Task: estimate the r2SCAN-D4//PBE0-D3(BJ) result for the gas-phase reaction SiI3CH2CHCH2 → SiI2CHCHCH2 + HI (remark: the same calculation in ωB97M-V missed its lab check on main-group barriers; the saddle lies below the separated products).
Answer: one-step enthalpy of activation, 298 K 257.4 kJ/mol

Q: What does HSE06 on r2SCAN+rVV10 geometries give for Pca2₁ HfO₂ with 6.25% Al on cation sites, compensated by vacancies on 1.56% of O sites ((001) film at 0% biaxial strain, one quasi-random Hf30Al2O63 cell, lowest unconstrained path found for polarization reversal in 32 formula units)?
A: The computed energy band gap (at the transition state) is 5.2 eV.

Task: estimate the DFT-r2SCAN result for an O self-interstitial next to H in an interstitial position (Oᵢ–Hᵢ) in monoclinic HfZrO₄ (hafnium zirconium oxide) (Pc) (polar orthorhombic phase, Hf and Zr in alternate (001) planes, charge -1, at a 3-fold site of O, C1 symmetry) (remark: further local modes may be missing).
Answer: H···A distance (A = nearest acceptor faced by the defect H, here O) 1.605 Å, O-H bond distance at the defect site 0.985 Å and net integrated spin magnetization 0 μB

Q: What does ωB97M-V//r2SCAN+rVV10 give for the reaction Zn(C2H5)2(g) + H* → ZnC2H5* + C2H6(g) (exchange with a surface group; the molecule's C atom bonds to the surface group's H atom, and the rest of the molecule stays on the surface) at a surface P atom on H-covered InP(001), 2×2 reconstructed (one H on each dimer, 1.39 nm² cell) (remark: not checked against measurements)?
A: The pre-reaction adsorption energy, negative when bound is -0.79 eV, the ΔE_rxn from the separated reactants to the separated products is -1.27 eV, the ΔE_rxn from the separated reactants to the adsorbed products, prior to desorption is -1.62 eV and the desorption energy of the volatile product is 0.35 eV.

Task: estimate the scalar-relativistic Hartree-Fock result for an isolated neutral Rb–Bi atom pair (lowest electronic state found, spin-unrestricted) (remark: unlike r2SCAN's).
Answer: net unpaired electron count at an internuclear distance of 0.4 Å 4

Task: estimate the r2SCAN+rVV10 result for O₂ on an amorphous Al₂O₃ film surface with [OH] = 7.2 nm⁻² (coverage 0.90 per nm², intact) (remark: one small patch, and a learned potential made the glass; the surface is metastable, as it has a lower form).
Answer: shortest adsorbate-surface O(ads)···Al(surf) contact (non-bonded) 3.05 Å and largest change in O-O bond length on adsorption 0.000 Å

Task: estimate the ωB97M-V/C-PCM//B3LYP-D4 result for the aqueous cleavage of the Si-O bond of Si(CH3)3-OSi(OH)3 (a cluster model of a silylated oxide or low-k film) by water (helped by H2PO4⁻) (3 further explicit waters, etchant at 1 mol/L, direct path with no adduct) (remark: this method missed its lab check).
Answer: effective activation Gibbs energy at 25 °C (maximum rise above the lowest preceding minimum, reactants included) 120.8 kJ/mol and log10 k (Eyring, per bond, k in s⁻¹, 25 °C, 1 M etchant) -8.4

Q: What does ωB97M-V//PBE0-D3(BJ) give for the gas-phase reaction SiHMe3 + HF → SiHMe2F + CH4?
A: The reaction enthalpy change, ΔH_rxn (298 K) is -146.1 kJ/mol, the reaction free energy at 298 K and 1 bar is -148 kJ/mol, the reaction free energy at 500 K and 1 bar is -148 kJ/mol and the reaction free energy at 700 K and 1 bar is -148 kJ/mol.

Task: estimate the r2SCAN+rVV10 result for the reaction N-H* + HfCp(NMe2)3 → N-Hf(C5H5)(NMe2)2* + HNMe2 (first ligand exchange) on β-phase Si₃N₄(0001) with surface group densities of 6.0 nm⁻² (NH₂) and 6.0 nm⁻² (NH) (1.50 nm² cell).
Answer: transition-state interatomic distance of the H–N bond made in the reaction 1.26 Å, transition-state interatomic distance of the Hf–N bond made in the reaction 2.52 Å, d(N–H) at the TS (bond cleaved) 1.34 Å, d(Hf–N) at the TS (bond cleaved) 2.26 Å and lower-bound estimate of the transition structure's imaginary frequency 1145 cm-1

Q: What does ωB97X-D3(BJ) give for gaseous PdO⁻ (doublet, anion of: palladium monoxide)?
A: The Pd–O interatomic distance is 1.832 Å.

Q: What does PBE0-D3(BJ) give for the gas-phase reaction Sc(iPr-amd)3 → Sc(iPr-amd)2 + iPr-amd (iPr-amd: N,N'-diisopropylacetamidinato)?
A: The r_min(Sc–N), leaving ligand, reactant is 2.209 Å, the d_max(Sc-N) to the leaving ligand in the reactant is 2.216 Å, the total bond order to the leaving ligand (Wiberg-Mayer analysis) is 0.82, the sum of Bader atomic charges over the leaving ligand in the reactant is -0.71 e and the bond snapping energy (electronic, unrelaxed fragments) is 533 kJ/mol.

Q: What does DFT-PBEsol give for Si,Ti-codoped polar orthorhombic HfO₂ (Pca2₁) with 3.12% Si and 3.12% Ti on the cation sites (stress-free, one quasi-random Hf30SiTiO64 cell, single domain, axis 1 the long one and 3 along the polarization as counted from fluorite) (remark: not checked against measurements)?
A: The stiffness coefficient C44 is 81 GPa, the stiffness coefficient C55 is 68 GPa and the stiffness coefficient C66 is 111 GPa.

Task: estimate the r2SCAN+rVV10 result for Pt(MeCp)Me3 adsorbed on bare Rh(111) (coverage 1.01 per nm², intact) (remark: partly dissociated, with a bond stretched by over 18%).
Answer: net charge of the adsorbed species by Bader partitioning -0.31 e and ΔWF on adsorption -1.00 eV

Q: What does r2SCAN+rVV10 give for the band of the antisymmetric C-H stretch of CH3 bonded to N (the higher in wavenumber of 2 such; one mode per cell) at the reacting site after the step O-Hf(C5H5)(NMe2)2* → O-HfH(C5H5)(NMe2)* + MeN=CH2 (earlier: HfCp(NMe2)3 binds at O-H and loses NMe2 as HNMe2) on α-cristobalite SiO2(101) with 4.9 single silanols per nm² (1.6 nm² cell) (remark: such values missed their lab check in r2SCAN+rVV10; the product may have lower forms)?
A: The band position (harmonic approximation) is 3110 cm-1, the ν_anh (Morse estimate) is 2975 cm-1 and the harmonic vibrational frequency upon H-to-D isotopic substitution is 2300 cm-1.

Task: estimate the LAK result for orthorhombic SrCa₂In₂Ge (strontium calcium indium germanide) (Cmcm) (r2SCAN structure, axes a < b < c).
Answer: specific Sharvin conductance, (111) plane 0.341 ×10¹⁵ S/m²

Task: estimate the r2SCAN+rVV10 result for octafluorocyclobutane adsorbed on bare Ti(0001) (coverage 0.84 per nm², intact) (remark: the slab's magnetism is unchecked; the slab's magnetism is probably much exaggerated; at best metastable, as a reacted form is lower in r2SCAN+rVV10).
Answer: shortest adsorbate-surface F(ads)···Ti(surf) contact (non-bonded) 3.23 Å

Q: What does DFT-PBEsol give for Li2AgIn (F-43m) (remark: not checked against measurements)?
A: The squared Drude plasma energy is 55.4 eV².

Task: estimate the rev-vdW-DF2 result for the C54-TiSi₂(111) slab with one Ni atom substituted at the Ti site 4.7 Å below its Si-terminated surface (axes a < b < c) (remark: the clean surface is partly reconstructed).
Answer: Ni z-coordinate relative to the top atoms of the clean slab (positive towards vacuum) -4.84 Å, off-center displacement of Ni 0.16 Å, Ni–Si nearest-neighbour distance 2.42 Å, Bader charge of the nickel atom -0.21 e and largest host-lattice atomic displacement u_max 0.17 Å

Q: What does rev-vdW-DF2 give for cyclo[C(C)CCHCHCHCH]* on Mo(110)?
A: The net charge of the adsorbed species by Bader analysis is -1.95 e, the adsorption-induced work function change at a coverage of one adsorbate per 1.12 nm² is -0.30 eV and the highest-frequency harmonic mode of the adsorbate is 3072 cm-1.

Q: What does r2SCAN + Boltzmann transport with a constant mean free path give for trigonal YAl₂Si₂ (yttrium aluminum silicide) (P-3m1) (r2SCAN structure) (remark: this method missed its lab check; so anisotropic that a polycrystal's value can lie far from the mean)?
A: The normal Hall coefficient at 295 K (low field along a, negative for n-type conduction) is -7.70 ×10⁻¹⁰ m³/C, the low-field ordinary Hall coeff. (295 K, B ∥ c, n-type negative) is -2.43 ×10⁻¹⁰ m³/C and the direction-averaged initial slope dρ_H/dB of the ordinary Hall resistivity at 295 K (negative if electron-like) is -5.94 ×10⁻¹⁰ m³/C.

Q: What does transition-state theory on r2SCAN+rVV10 give for the reaction HfCl4 → HfCl3* + Cl* at a full inhibitor layer of thiophene (bound by thiophene → C4H4S*; 2.5 per nm²), less one molecule per cell, on clean Ru(0001) surface (1.57 nm² cell, gas at 10 Pa) (remark: not checked against measurements; an unconfirmed saddle; with estimated vibrations)?
A: The log₁₀ of the net reaction rate per surface site (s⁻¹) at 150 °C, side reactions ignored is 4.2, the log₁₀ of the net reaction rate per surface site (s⁻¹) at 250 °C, side reactions ignored is 4.1 and the log₁₀ of the net reaction rate per surface site (s⁻¹) at 350 °C, side reactions ignored is 4.1.

Task: estimate the harmonic transition-state theory on r2SCAN+rVV10//rev-vdW-DF2 result for the reaction Co(acac)2* + H* → Co(acac)* + Hacac* on Si-terminated CoSi2(111) (Hacac: acetylacetone (enol), acac: acetylacetonate) (remark: the same calculation in rev-vdW-DF2 missed its lab check on barriers; a lower path, on which other bonds change too, may exist; only an estimate, as no saddle converged).
Answer: log10(k_f/s⁻¹) at 200 °C, per site at unit coverages 4.7, log10(k_f/s⁻¹) at 300 °C, per site at unit coverages 6.7, log10(k_f/s⁻¹) at 400 °C, per site at unit coverages 8.1 and log10 of the reverse rate constant in s⁻¹ at 300 °C, per site at unit coverages 6.9

Task: estimate the DFT-r2SCAN result for the Ag-N pair (Ag on Cu's site and interstitial N) in Cu (Fm-3m) (108-site supercell, 2.20 Å apart, sharing 4 host neighbours, N beside 5 Cu) (remark: not checked against measurements).
Answer: pair binding energy (positive when binding is favorable) -0.428 eV

Q: What does CCSD(T)//ωB97X-D3(BJ) give for the gas-phase electron-impact dissociative ionization Al(O₂CH) + e⁻ → Al⁺ + O₂CH + 2e⁻ (remark: not checked against measurements)?
A: The 0 K thermochemical threshold energy is 11.48 eV.